formula, symmetry, case, functional, remark, result
trigonal Cd1 Mg1 Te2, "P3m1, #156", "(11-20) surface plane, slab thickness = 4.5 Å", DFT (LDA), -, mean nearest-neighbor separation 2.709 Å; extent of the slab's atomic coordinates along the surface normal 2.773 Å; shortest interatomic distance 2.703 Å
monoclinic Ge1 Si1 Ti2, "C2/m, #12", "(010) surface plane, slab thickness = 3.6 Å", DFT-PBEsol, -, mean nearest-neighbor separation 2.627 Å; extent of the slab's atomic coordinates along the surface normal 2.282 Å; shortest interatomic distance 2.569 Å
PtPd2Ni3Si3, Amm2, "(010) surface, 21.3 Å film", DFT-PBE, -, mean nearest-neighbor separation 2.364 Å; extent of the slab's atomic coordinates along the surface normal 19.90 Å; shortest interatomic distance 2.300 Å
TiIrO4, Cmmm, "(100) surface, 12.8 Å film", DFT-PBEsol, -, mean nearest-neighbor separation 1.921 Å; extent of the slab's atomic coordinates along the surface normal 12.08 Å; shortest interatomic distance 1.847 Å
monoclinic Mo1 Re1 S4, "Cm, #8", "two-dimensional (2D) nanosheet, number of layers: 2", PBE+D3(BJ), -, mean nearest-neighbor separation 2.386 Å; separation of the outermost nuclei along the surface normal 9.326 Å; average layer spacing d_avg 6.032 Å
hcp aluminium, "P6_3/mmc, #194", "(10-10) surface plane, slab thickness = 14.8 Å", DFT-PBEsol, -, mean nearest-neighbor separation 2.829 Å; extent of the slab's atomic coordinates along the surface normal 13.09 Å; shortest interatomic distance 2.811 Å
monoclinic As1 In5 P2 Sb2, "Cm, #8", "(010) surface plane, slab thickness = 4.4 Å", DFT (r2SCAN), -, mean nearest-neighbor separation 2.572 Å; extent of the slab's atomic coordinates along the surface normal 3.650 Å; shortest interatomic distance 2.492 Å
InTaO4 (indium orthotantalate), -, "(001) slab, t ≈ 8 Å, outermost O atoms replaced with Te", DFT-PBEsol, -, mean nearest-neighbor separation 2.136 Å; separation of the outermost nuclei along the surface normal 9.033 Å; substituent–host nearest-neighbor distance in the film 2.698 Å
orthorhombic Mo2 Nb1 Ta1 W2, "Amm2, #38", "(010) surface plane, slab thickness = 9.0 Å", DFT-PBEsol, -, mean nearest-neighbor separation 2.702 Å; extent of the slab's atomic coordinates along the surface normal 6.877 Å; shortest interatomic distance 2.664 Å
ZrN, -, "(10-10) film, about 11 Å thick, with As for the outermost N", DFT-PBEsol, -, mean nearest-neighbor separation 2.335 Å; separation of the outermost nuclei along the surface normal 11.65 Å; substituent–host nearest-neighbor distance in the film 2.757 Å
monoclinic Cd2 S1 Se2 Zn1, "Cm, #8", "(010) surface plane, slab thickness = 8.4 Å", DFT-PBE, -, mean nearest-neighbor separation 2.438 Å; extent of the slab's atomic coordinates along the surface normal 6.846 Å; shortest interatomic distance 2.281 Å
rhombohedral LaGaO3, R-3c, "(11-20) surface, 8.3 Å film", DFT-PBEsol, -, mean nearest-neighbor separation 2.016 Å; extent of the slab's atomic coordinates along the surface normal 7.445 Å; shortest interatomic distance 1.882 Å
orthorhombic Ge1 O4 Si1, "Pmn2_1, #31", "(100) surface plane, slab thickness = 8.4 Å", DFT-PBEsol, -, mean nearest-neighbor separation 1.762 Å; extent of the slab's atomic coordinates along the surface normal 7.569 Å; shortest interatomic distance 1.668 Å
orthorhombic Al4 As2 Ga1 P3, "Imm2, #44", "(100) surface plane, slab thickness = 7.9 Å", DFT-PBE, -, mean nearest-neighbor separation 2.373 Å; extent of the slab's atomic coordinates along the surface normal 6.611 Å; shortest interatomic distance 2.335 Å
rhombohedral Mg4 Se3 Te1, "R3m, #160", "(11-20) surface plane, slab thickness = 4.3 Å", DFT-PBE, -, mean nearest-neighbor separation 2.541 Å; extent of the slab's atomic coordinates along the surface normal 3.018 Å; shortest interatomic distance 2.509 Å
face-centered tetragonal indium metal, -, "(100) surface plane, slab thickness = 10.1 Å", DFT-PBEsol, -, mean nearest-neighbor separation 3.200 Å; extent of the slab's atomic coordinates along the surface normal 8.042 Å
hexagonal Fe1 Ni1 Rh2, "P-6m2, #187", "(11-20) surface plane, slab thickness = 3.9 Å", DFT-PBEsol, doubtful, mean nearest-neighbor separation 2.317 Å; extent of the slab's atomic coordinates along the surface normal 2.477 Å; shortest interatomic distance 1.987 Å
orthorhombic S (elemental sulfur), "Cmmm, #65", "(001) surface plane, slab thickness = 7.7 Å", DFT-PBE, -, mean nearest-neighbor separation 2.364 Å; extent of the slab's atomic coordinates along the surface normal 4.729 Å; shortest interatomic distance 2.364 Å
rhombohedral Al1 As1 Bi1 Ga1, "R3m, #160", "(11-20) surface plane, slab thickness = 4.3 Å", DFT-PBE, -, mean nearest-neighbor separation 2.519 Å; extent of the slab's atomic coordinates along the surface normal 3.145 Å; shortest interatomic distance 2.442 Å
InGa2Al2As5, Imm2, "(010) surface, 8.1 Å film", DFT (LDA), -, mean nearest-neighbor separation 2.440 Å; extent of the slab's atomic coordinates along the surface normal 6.702 Å; shortest interatomic distance 2.400 Å
Ga2Al3P4As, Cm, "(010) surface, 7.8 Å film", DFT-PBEsol, -, mean nearest-neighbor separation 2.345 Å; extent of the slab's atomic coordinates along the surface normal 6.530 Å; shortest interatomic distance 2.318 Å
Nb (columbium), -, "(111) surface plane, slab thickness = 6.7 Å", DFT-PBE, -, mean nearest-neighbor separation 2.682 Å; extent of the slab's atomic coordinates along the surface normal 5.044 Å; shortest interatomic distance 2.522 Å
rhombohedral As1 Be1 Ge1 P1, "R3m, #160", "(11-20) surface plane, slab thickness = 3.8 Å", DFT-PBE, -, mean nearest-neighbor separation 2.196 Å; extent of the slab's atomic coordinates along the surface normal 2.502 Å; shortest interatomic distance 2.161 Å
hexagonal Pt1 Ru1, "P-6m2, #187", "(11-20) surface plane, slab thickness = 5.5 Å", DFT (r2SCAN), -, mean nearest-neighbor separation 2.555 Å; extent of the slab's atomic coordinates along the surface normal 4.021 Å; shortest interatomic distance 2.494 Å